Ni2VSb (space group Fm-3m) by PET-OMat-S (machine-learned potential) (remark: doubtful: the cell is unstable against strain in DFT) => elastic constant C11 126.0 GPa, elastic constant C12 151.2 GPa, elastic constant C44 60.59 GPa
HgZnSeTe (space group R3m), -3% uniaxial strain along [0001], other dimensions held by Stillinger-Weber (force field) => energy relative to the unstrained cell 7.566 meV/atom, uniaxial stress, positive in tension -2.880 GPa